Simulation summary

crystal & space group & system & method & remark & result \\
\hline
hydroxylated monoclinic HfO$_2$(-111) with terminal and bridging OH densities of 2.3 and 2.3 nm⁻² respectively & - & band of the O-H stretch of hydrogen-bonded OH bonded to two Hf (one mode per cell) at the reacting site before the step Mo(CO)6 → Mo(CO)5* + CO, 1.3 nm² surface cell & rev-vdW-DF2 & - & mean length of the stretching bonds 1.012 Å \\
GaN(0001) with an overlayer of HfO$_2$ & - & O atom (bonded to 3 Hf at 2.02 to 2.14 Å; 4.0 Å into the amorphous HfO2 from the interface at the Ga face (0001) of GaN) in a stack & HSE06 ΔSCF & atoms' shifts narrowly missed their lab check; one small model of the interface & core-level O 1s binding-energy shift (relative to the mean line inside the amorphous HfO2) 0.03 eV \\
the reaction N2H4* → 2 NH2* on Rh(111) precovered with 7.9 NH per nm² & - & 1.01 nm² cell & rev-vdW-DF2 & this method missed its lab check on clean surfaces' barriers; the barrier may be too high, as the path starts above the reactants' lowest state; the layer rearranges into a higher form than its reference, and a lower one may exist; any barrier to entering the layer is left out & energy of the transition state relative to the gas-phase reactant 0.25 eV \\
the gas-phase silylation SiH2I2 + SiH4 → SiH3SiHI2 + H2 & - & - & ωB97M-V//ωB97X-D3(BJ) & - & Eckart tunneling factor at the highest transition state (100 °C) 4.6; Eckart tunneling factor at the highest transition state (200 °C) 2.3; Eckart tunneling factor at the highest transition state (300 °C) 1.7; Eckart tunneling factor at the highest transition state (400 °C) 1.5 \\
isolated neutral Cl–Te diatomic system & - & lowest potential curve found, separated-atom asymptote set to zero & scalar-relativistic CCSD(T) & not checked against measurements & interaction energy (0.9 Å apart) 231.2 eV; interaction energy (1 Å apart) 155.5 eV; interaction energy (1.1 Å apart) 106.0 eV; interaction energy (1.2 Å apart) 71.68 eV; interaction energy (1.3 Å apart) 47.47 eV; interaction energy (1.4 Å apart) 30.51 eV \\
amorphous SiO$_2$ with a surface OH density of 4.1 nm⁻² & - & band of the bend of OH bonded to Si (mixed with the Si-O stretch of OH bonded to Si; motion of the slab's own bonds; the 2nd highest in wavenumber of 4 such; one mode per cell) at the reacting site before the step O-H* + SiMe2(NMe2)2 → O-SiMe(NMe2)2* + CH4, 1.5 nm² surface cell & PBEsol & not checked against measurements; one small patch, and a learned potential made the glass; rough, from few k-points & infrared intensity (per cell, summed over both in-plane directions) 41 km/mol \\
the gas-phase oxidative addition NbCp(CO)3 + Si2H6 → Nb(SiH3)2Cp(CO)3 & - & - & PBE0-D3(BJ)//ωB97X-D3(BJ) & the same calculation in ωB97M-V missed its lab check on transition metals' reaction enthalpies & reaction enthalpy at 298 K -125.8 kJ/mol \\
a-Al$_2$O$_3$ (7.2 OH/nm²) & - & C atom (in a molecule with no bond to the surface; bonded to H and 2 C; one of 5 alike) of intact adsorbed PhSH, surface concentration Γ = 0.90 nm⁻² & HSE06 ΔSCF on r2SCAN+rVV10 geometries & its lab check passed, but had no case like this; one small patch, and a learned potential made the glass; the surface is metastable, as it has a lower form & core-level C 1s binding energy (from the vacuum level of the adsorbate-free surface, calibrated to one measured line) 290.14 eV \\
orthorhombic CaNiGa$_2$ intermetallic & Cmcm & relaxed using the r2SCAN functional, a the shortest axis and b the longest & LAK & - & mean Fermi velocity 6.64 ×10⁵ m/s \\
amorphous mixed oxide of indium, gallium and zinc in the atomic proportions 1:2:1 & - & O atom (bonded to 3 Ga and 1 Zn; 3.13 Å from the defect) at an O vacancy (charge +2; the missing O was bonded to 2 Ga and 1 Zn; nearest metals Zn at 2.2 Å, Ga at 2.3 Å, Ga at 2.6 Å, Zn at 3.3 Å and Zn at 3.5 Å) & HSE06 on r2SCAN geometries & such values missed their lab check; a learned potential made the glass & quadrupole coupling C_Q of ¹⁷O 5.15 MHz \\
cubic platinum & Fm-3m & C$_{i}$ migration, in 1 bar CH$_4$ + 1 bar H$_2$, dilute limit assumed, compound phases excluded & RPBE + harmonic transition-state theory on rescaled r2SCAN geometries and vibrations & the same calculation in r2SCAN missed its lab check on diffusivities; run without spin, though r2SCAN would give the crystal moments & log10 of the permeability in atoms/(m s) (100 °C) -20.8; log10 of the permeability in atoms/(m s) (400 °C) 0.9; log10 of the permeability in atoms/(m s) (800 °C) 11.2 \\
the reaction SiHF* → SiF* + H* on Si-terminated C49-TiSi2(021) (axes a < c < b) & - & - & RPBE//rev-vdW-DF2 & not checked against measurements & reaction energy (each species adsorbed separately) -0.40 eV \\
surface reaction HN(CH$_3$)$_2$_ads → CH$_3$NHCH$_2$_ads + H_ads on CoAl(110), Al/Co termination & - & - & r2SCAN+rVV10//rev-vdW-DF2 & the same calculation in rev-vdW-DF2 missed its lab check; the slab's lower magnetic state isn't used & activation barrier from the adsorbed reactant 0.61 eV; energy of the transition state relative to the gas-phase reactant -0.68 eV \\
monoclinic heptascandium decachloride & C2/m & - & rev-vdW-DF2 & has imaginary modes; open d shells are described poorly without a U & highest phonon frequency, without LO-TO splitting 366 cm-1; zero-point energy 0.034 eV/atom; vibrational entropy at 298 K per mole of formula units 544.7 J/(mol K) \\
a-InGaZnO$_4$ (cooling rate 270 K/ps) & - & O atom (bonded to 1 Ga and 3 Zn; 3.98 Å from the defect) at interstitial H (charge -1; as H on metal; nearest metals Zn at 1.7 Å, In at 1.9 Å, Ga at 2.9 Å, In at 3.1 Å and Ga at 3.5 Å) & LAK on r2SCAN geometries & such values missed their lab check; a learned potential made the glass; usually not the lowest form at this charge; includes a lasting rearrangement of the glass & quadrupole coupling C_Q of ¹⁷O -3.09 MHz \\
tin-doped tetragonal ZrO$_2$ (P42/nmc) with 3.12% of cation sites taken by Sn and 1.56% of O sites empty without charge compensation & - & fully relaxed, single Zr$_{31}$SnO$_{63}$ SQS & PBEsol & not checked against measurements & shortest edge of the pseudocubic cell 5.073 Å; middle edge of the pseudocubic cell 5.073 Å; longest edge of the pseudocubic cell 5.183 Å \\